DFT results

With Boltzmann equation in r2SCAN, with Ti's mass set to 54.9, we obtain for TiGe7O16 [Cmmm] (temperature: 300, mass of: Ti, mass: 54.9) a share of the heat-carrying phonons' scattering that is by four-phonon collisions at 300 K by the Boltzmann equation in r2SCAN, with one element's mass changed of 3.7 %, a free path beyond which half of the heat is carried at 300 K by the Boltzmann equation in r2SCAN, with one element's mass changed of 71.2 nm, a lattice thermal conductivity along a at 300 K by the Boltzmann equation in r2SCAN, with one element's mass changed of 24.96 W/(m K), a lattice thermal conductivity along b at 300 K by the Boltzmann equation in r2SCAN, with one element's mass changed of 24.86 W/(m K) and a lattice thermal conductivity along c at 300 K by the Boltzmann equation in r2SCAN, with one element's mass changed of 30.88 W/(m K).